First-principles data

With r2SCAN+rVV10, we obtain for the reaction N-H* + HfCp(NMe2)3 → N-Hf(C5H5)(NMe2)2* + HNMe2 (HfCp(NMe2)3 = (cyclopentadienyl)tris(dimethylamido)hafnium) at a full inhibitor layer of butylamine (bound by BuNH2 → C4H11N*; 1.7 per nm²), less one molecule per cell, on amorphous Si₃N₄ film surface with NH₂ and NH site densities of 4.3 and 4.3 nm⁻², respectively (1.16 nm² of surface per supercell) (remark: not checked against measurements; its edge-sharing tetrahedra may be unusually reactive; one patch of a glass that a learned potential made; the slab has a lower form) a transition-state level, with the zero of energy at the separated reactants of -0.16 eV, an activation barrier from the adsorbed state of 1.01 eV, a transition-state destabilization by the inhibitor (positive if raised), inhibited minus uninhibited surface at their respective best sites of 0.32 eV and a ΔE_rxn (separated reactants → separated products) of -0.82 eV.
Calculations on the reaction O-H* + Ru(acac)2(CO)2 → O-Ru(acac)(CO)2* + Hacac (Ru(acac)2(CO)2 = bis(acetylacetonato)dicarbonylruthenium) at a full inhibitor layer of acetic acid (bound by AcOH + OH* → C2H3O2* + H2O; 3.4 per nm²), less one molecule per cell, on a-SiO₂ slab with 4.1 surface OH per nm² (1.45 nm² of surface per supercell) with ωB97M-V//r2SCAN+rVV10 (remark: not checked against measurements; one patch of a glass that a learned potential made; the slab has a lower form) yield a transition-state level, with the zero of energy at the separated reactants of 0.25 eV, an activation barrier from the adsorbed state of 1.31 eV, a transition-state destabilization by the inhibitor (positive if raised), inhibited minus uninhibited surface at their respective best sites of 0.47 eV, a ΔE, separated reactants → adsorbed products of -0.60 eV and a ΔE_rxn (separated reactants → separated products) of 0.67 eV.
Calculations on the reaction AlMe3 → C3H8Al* + H* (by C-H scission; AlMe3 = trimethylaluminium) at a full inhibitor layer of acetic acid (bound by AcOH → C2H3O2* + ½ H2; 7.6 per nm²), less one molecule per cell, on bare Ru(0001) slab (1.57 nm² of surface per supercell) with r2SCAN+rVV10 (remark: not checked against measurements; an unconfirmed saddle; the inhibitors move aside, over an unknown barrier) yield a transition-state level, with the zero of energy at the separated reactants of -0.45 eV, an activation barrier from the adsorbed state of 0.24 eV and a transition-state destabilization by the inhibitor (positive if raised), inhibited minus uninhibited surface at their respective best sites of 1.26 eV.
Calculations on the reaction MoCl5 → MoCl4* + Cl* at a full inhibitor layer of 1-hexyne (bound by BuCCH → C6H9* + ½ H2; 5.4 per nm²) on bare W(110) slab (1.48 nm² of surface per supercell) with optB88-vdW//r2SCAN+rVV10 (remark: not checked against measurements; an unconfirmed saddle; the top may be a constrained point on the way into the layer) yield a transition-state level, with the zero of energy at the separated reactants of 0.88 eV and a transition-state destabilization by the inhibitor (positive if raised), inhibited minus uninhibited surface at their respective best sites of 6.87 eV.
With r2SCAN+rVV10, we obtain for the reaction O-H* + HfCp(NMe2)3 → O-Hf(C5H5)(NMe2)2* + HNMe2 (HfCp(NMe2)3 = (cyclopentadienyl)tris(dimethylamido)hafnium) at a full inhibitor layer of acetylacetone (enol) (bound by Hacac + OH* → C5H7O2* + H2O; 3.3 per nm²), less one molecule per cell, on a-HfO₂ slab with 6.7 surface OH per nm² (1.19 nm² of surface per supercell) (remark: not checked against measurements; a surface atom is drawn up, over an unknown barrier; an unconfirmed saddle; one patch of a glass that a learned potential made) a transition-state level, with the zero of energy at the separated reactants of 0.85 eV, an activation barrier from the adsorbed state of 1.59 eV and a transition-state destabilization by the inhibitor (positive if raised), inhibited minus uninhibited surface at their respective best sites of 2.58 eV.
Calculations on the reaction O-H* + AlMe2(OiPr) → O-AlMe2* + iPrOH (AlMe2(OiPr) = isopropoxodimethylaluminium) at a full inhibitor layer of acetic acid (bound by AcOH + OH* → C2H3O2* + H2O; 5.4 per nm²) on a-Al₂O₃ slab with 7.2 surface OH per nm² (1.11 nm² of surface per supercell) with ωB97M-V//r2SCAN+rVV10 (remark: not checked against measurements; one patch of a glass that a learned potential made; the reference layer relaxed to a lower form; the slab has a lower form) yield a transition-state level, with the zero of energy at the separated reactants of 0.69 eV, an activation barrier from the adsorbed state of 2.22 eV, a transition-state destabilization by the inhibitor (positive if raised), inhibited minus uninhibited surface at their respective best sites of 3.02 eV, a ΔE, separated reactants → adsorbed products of 0.19 eV and a ΔE_rxn (separated reactants → separated products) of 0.27 eV.
With r2SCAN+rVV10, we obtain for the reaction Ru(tmm)(CO)3 → Ru(tmm)(CO)2* + CO* (Ru(tmm)(CO)3 = tricarbonyl(trimethylenemethane)ruthenium) at a full inhibitor layer of iodoethane (bound by EtI → C2H5* + I*; 2.7 per nm²) on bare Cu(111) (1.48 nm² cell) (remark: not checked against measurements; from a constrained structure, not a true saddle) a transition-state level, with the zero of energy at the separated reactants of 0.86 eV, an activation barrier from the adsorbed state of 1.33 eV and a transition-state destabilization by the inhibitor (positive if raised), inhibited minus uninhibited surface at their respective best sites of 1.62 eV.